Simulation summary

Crystal & Space group & Case & Functional & Root-mean-square displacement of Ti along one axis at 298 K by r2SCAN [Å] \\
\hline
Sc6Ti2N7 & Fm-3m & element: Ti & r2SCAN, harmonic & 0.068 \\